Calculated properties

monoclinic CuPdSe4 (C2/m, monoclinic) / r²SCAN / ρλ along the worst axis 29.7 ×10⁻¹⁶ Ω m²
tetragonal ScPd6Au2 (P42/mnm, tetragonal) / r²SCAN / Re(ε) at 633 nm -2.5 / imaginary permittivity ε″ at 633 nm 20
PtOF2 (Pca21) / r2SCAN+rVV10 shifted to the HSE06 gap / RI at 589 nm (along a) 2.53 / index of refraction for b-polarized light (589 nm) 2.38 / refractive index at 589 nm for light polarized along c 2.49
Hf2MoB6 (P6/mmm) / r²SCAN / B_0 269 GPa
orthorhombic CaFeB4 (Cmmm, orthorhombic) / r²SCAN / net magnetization 0.0 Bohr magnetons per atom
monoclinic MnFe2 (C2/m, monoclinic) / r²SCAN / largest spin magnetic moment in an atom-centered sphere 3.26 μ_B
orthorhombic Sr2Ru5B4 (Fmmm, orthorhombic) / r²SCAN / Fermi-level DOS projected onto Sr 4d orbitals (per eV per Sr atom) 0.22 / Fermi-level DOS projected onto Ru 4d orbitals (per eV per Ru atom) 0.90 / Fermi-level DOS projected onto B 2p orbitals (per eV per B atom) 0.20
Rb2PtBrCl3 (Amm2) / r2SCAN+rVV10 / calculated energy band gap 2.1 eV
orthorhombic Pd4Cu4Au3 (Immm, orthorhombic) / r²SCAN / mean imaginary dielectric constant ε₂ due to interband transitions at wavelengths of 800 to 2500 nm 26
monoclinic AuSn4SeS2 (P2/m, monoclinic) / r²SCAN (remark: metallic, and in good metals electrons carry most of the heat) / Pugh ratio (K/G) 2.72 / longitudinal sound velocity 3.54 km/s / sound velocity v_T (shear mode) 1.76 km/s / average sound velocity 1.97 km/s / T_D 203 K / minimum lattice thermal conductivity 0.47 W m-1 K-1
monoclinic BaZr3Se6 (P21/m, monoclinic) / r2SCAN+rVV10 / barium 5p occupation number per atom 6.0 / occupied Ba 5p band centre relative to E_F -14.12 eV / zirconium 4d occupation number per atom 2.8 / selenium 4p occupation number per atom 4.7 / occupied Se 4p band centre relative to E_F -3.72 eV
monoclinic NdHo3S6 (P21/m, monoclinic) / r²SCAN / B_0 79 GPa
TlMn2In2Cl7 (C2/m) / r2SCAN+U+rVV10 / V_zz(In) 2.80 ×10²¹ V/m² / asymmetry parameter of the electric field gradient at In 0.66 / magnitude of e²qQ/h at the In site 52.2 MHz / maximum indium nuclear quadrupole resonance (NQR) frequency 8.40 MHz
SrCuScS3 (C2/m) / r2SCAN shifted to the HSE06 gap / calculated absorption threshold measured from the band-gap energy 0.96 eV / photon energy at which the direct absorption coefficient reaches 10 μm⁻¹ 2.82 eV / direct optical absorption coefficient α at λ = 589 nm 0.68 per μm / photovoltaic efficiency limit of a 0.5 μm film from direct optical transitions 12.0 %
tetragonal La8Ir5Ag (I-4, tetragonal) / r²SCAN / E_f -0.7 eV per atom
rhombohedral Cs3Sc3PaSe8 (R-3m, rhombohedral) / r2SCAN+rVV10 / V_zz(Cs) -14.4 ×10²¹ V/m² / asymmetry parameter of the electric field gradient at Cs 0.61 / magnitude of e²qQ/h at the Cs site 1.19 MHz / maximum cesium nuclear quadrupole resonance (NQR) frequency 0.246 MHz / V_zz(Sc) -0.34 ×10²¹ V/m² / asymmetry parameter of the electric field gradient at Sc 0.46